First-principles data

Calculations on a C atom (bonded to 3 H and N; one of 2 alike) of gaseous dimethylamine (HNMe2) (isolated molecule) with r2SCAN on r2SCAN+rVV10 geometries yield a net Bader charge of the carbon atom in the ground state of 0.44 e and a final-state partial charge on C from Bader analysis, including the charge of the core hole of -0.74 e.
With r2SCAN-D4//ωB97X-D3(BJ), we obtain for the gas-phase dissociative ionization e⁻ + PClBr2 → PBr2⁺ + Cl + 2 e⁻ (remark: not checked against measurements) a minimum energy thermochemically required for the reaction at 0 K of 11.64 eV.
Calculations on the aqueous equilibrium [TeCl(OH)3(H2O)2] + Cl⁻ + H⁺ ⇌ [TeCl2(OH)2(H2O)] + 2 H2O with ωB97M-V/SMD//B3LYP-D4 with no outer waters and a literature proton hydration energy (remark: not checked against measurements, and ωB97M-V/SMD's mean absolute error on binding constants is 8.1 log units) yield a logarithmic equilibrium constant log K at 25 °C of 4.8 and a ΔG° of reaction at 25 °C of -27.6 kJ mol⁻¹.
Calculations on the gas-phase reaction HfCp(OMe)3 → HfCp(OMe)2 + OMe with a collision-limit estimate on r2SCAN-D4//PBE0-D3(BJ) (remark: not checked against measurements) yield a log10 k∞ (s⁻¹), upper bound, 200 °C of -29.7, a log10 k∞ (s⁻¹), upper bound, 300 °C of -21.2 and a log10 k∞ (s⁻¹), upper bound, 400 °C of -15.1.
With transition-state theory on rev-vdW-DF2//r2SCAN+rVV10, we obtain for the etch step (*N)3Si(NH2) + HF(g) + HF(g) → (*N)2SiF(NH2) + *NH + HF(g) (HF breaking the Si-N back bond, with a second HF as the proton's relay) on β-Si3N4(10-10) (NH2: 4.5 nm⁻², NH: 4.5 nm⁻²) (supercell cross-section 1.32 nm²) (remark: r2SCAN+rVV10 missed its lab check on barriers; a higher saddle may lie on the way; a lower adsorbed state, with the proton already passed, may exist; a lower path may exist; a proton is already shared or passed in the adsorbed state; the saddle covers only a later part of the step) a log₁₀ of the surface reaction rate constant k (s⁻¹) from the adsorbed state at 25 °C of -20.3, a log₁₀ of the surface reaction rate constant k (s⁻¹) from the adsorbed state at 250 °C of -5.9 and a log₁₀ of the surface reaction rate constant k (s⁻¹) from the adsorbed state at 600 °C of 1.8.
Calculations on Mg substituting for Si (Mg_Si) in 4H-SiC (4H polytype, charge 0, spin 1, on the quasi-cubic site of Si, about Cs symmetry, nucleus: Mg with 4 C at 2.06 to 2.15 Å, part of the defect, 2.15 Å from the atom with the most spin) with r2SCAN on HSE06 geometries (remark: the isotropic part lacks core polarization) yield a ²⁵Mg Fermi contact term a_iso of 5.10 MHz and a ²⁵Mg axial hyperfine parameter b (A∥ = a + 2b) of 1.55 MHz.
With ωB97X-D3(BJ), we obtain for the gas-phase protolysis MoH2Cp2 + HI → MoH2CpI + CpH a S(TS) − S(separated reactants) at 298 K and 1 bar on the singlet spin surface of -140.7 J/(mol K) and a ZPVE term in the enthalpy barrier for the singlet channel with respect to infinitely separated reactants of 15.0 kJ mol⁻¹.
Calculations on an Al self-interstitial (Al_i) in Al5W (space group P6322) with PBEsol + dilute-defect thermodynamics (remark: not checked against measurements; a host atom left its site as it relaxed; may not be converged with the cell's size; may depend on the cell's size) yield a low-T effective defect formation energy, E_f^eff, for the on-stoichiometry crystal of 4.45 eV.
With r2SCAN+rVV10, we obtain for wurtzite-structure GaN with 16.7% of its cation sites occupied by B ((0001) film, 0% epitaxial strain, one Ga40B8N48 SQS supercell) a mean atomic charge of Ga from Bader analysis of 1.66 e, a mean atomic charge of B from Bader analysis of 2.21 e and a mean atomic charge of N from Bader analysis of -1.75 e.
Calculations on a Zn atom (bonded to 3 O; to 4 O without the defect; 1.61 Å from the defect) at an O vacancy (charge 0; the missing O was bonded to 1 In and 3 Zn; nearest metals Zn at 1.6 Å, Zn at 1.8 Å, In at 1.9 Å, Zn at 2.5 Å and Ga at 3.3 Å) in amorphous form of InGaZnO4 with LAK on r2SCAN geometries (remark: such values missed their lab check; a learned potential made the glass) yield a ⁶⁷Zn quadrupole coupling constant (C_Q) of 27.7 MHz.
Calculations on the aqueous reaction HF + SiH(OH)2(NHSiH3) → SiH3(NH2) + SiHF(OH)2 (undissociated molecules at 1 mol/L in pure water, no explicit solvent) with PBE0-D3(BJ)/SMD//B3LYP-D4 (remark: checked against only a few measurements; the continuum hydrates HF too weakly) yield a reaction free energy at 25 °C of -69.2 kJ mol⁻¹.
With r²SCAN, we obtain for an O atom (neighbours Zn at 2.00 Å (which has 4 O), In at 2.11 Å (5 O), In at 2.19 Å (5 O), In at 2.40 Å (6 O); 3.39 Å from the defect) at an O vacancy holding one H (charge +1; as H on metal; the missing O was bonded to 4 In and 1 Zn; nearest metals Zn at 1.9 Å, In at 2.4 Å, In at 2.6 Å, In at 2.8 Å and In at 2.8 Å) in amorphous InZnO_x (In/Zn = 5/1) (remark: such values missed their lab check; a learned potential made the glass) a C_Q (e²qQ/h) of ¹⁷O of -3.50 MHz and a quadrupolar asymmetry of 0.42.